Simulation summary

compound; space group; method; result
Sr2Pd3BiSb4; P-4m2, no. 115; r2SCAN+rVV10; "states at the Fermi level per eV per atom of its element (Sr 4d) 0.19; states at the Fermi level per eV per atom of its element (Pd 4d) 0.35; states at the Fermi level per eV per atom of its element (Bi 6s) 0.042; states at the Fermi level per eV per atom of its element (Bi 6p) 0.13; states at the Fermi level per eV per atom of its element (Sb 5s) 0.045; states at the Fermi level per eV per atom of its element (Sb 5p) 0.49"
Y8AuIn3; P63mc; r2SCAN; "states at the Fermi level per eV per atom of its element (Y 4d) 0.94; states at the Fermi level per eV per atom of its element (Au 5d) 0.15; states at the Fermi level per eV per atom of its element (In 5s) 0.016; states at the Fermi level per eV per atom of its element (In 5p) 0.24"
TiPd6Cu2; C2/m, no. 12; r2SCAN; "states at the Fermi level per eV per atom of its element (Ti 3d) 0.63; states at the Fermi level per eV per atom of its element (Pd 4d) 0.28; states at the Fermi level per eV per atom of its element (Cu 3d) 0.10"
CeAu2Cl6; C2/c, no. 15; r2SCAN+rVV10; "states at the Fermi level per eV per atom of its element (Ce 5d) 0.007; states at the Fermi level per eV per atom of its element (Ce 4f) 2.90; states at the Fermi level per eV per atom of its element (Au 5d) 0.37; states at the Fermi level per eV per atom of its element (Cl 3p) 0.068"
TiPdCuAl; F-43m, no. 216; r2SCAN; "states at the Fermi level per eV per atom of its element (Ti 3d) 1.07; states at the Fermi level per eV per atom of its element (Pd 4d) 0.18; states at the Fermi level per eV per atom of its element (Cu 3d) 0.16; states at the Fermi level per eV per atom of its element (Al 3p) 0.25"
BaAu2Al3; C2/m, no. 12; r2SCAN; "states at the Fermi level per eV per atom of its element (Ba 5d) 0.58; states at the Fermi level per eV per atom of its element (Au 5d) 0.071; states at the Fermi level per eV per atom of its element (Al 3p) 0.31"
TiPd6Ag; P4/mmm, no. 123; r2SCAN; "states at the Fermi level per eV per atom of its element (Ti 3d) 0.67; states at the Fermi level per eV per atom of its element (Pd 4d) 0.70; states at the Fermi level per eV per atom of its element (Ag 4d) 0.12"
LaTc4Ge2; Cmmm, no. 65; r2SCAN; "states at the Fermi level per eV per atom of its element (La 5d) 0.27; states at the Fermi level per eV per atom of its element (La 4f) 0.070; states at the Fermi level per eV per atom of its element (Tc 4d) 0.64; states at the Fermi level per eV per atom of its element (Ge 4s) 0.019; states at the Fermi level per eV per atom of its element (Ge 4p) 0.21"